| Formula | Symmetry | Theory | Remark | Result | expt. |
|---|---|---|---|---|---|
| T′-phase neodymium copper oxide | - | r²SCAN+rVV10 | in its own antiferromagnetic order; 4f moments left out | net moment 0.00 μB/atom | - |
| ErSi2 | P6/mmm | DFT-PBEsol | - | lattice constant a 4.057 Å; lattice constant c 3.806 Å | a = 3.78 Å (hexagonal) |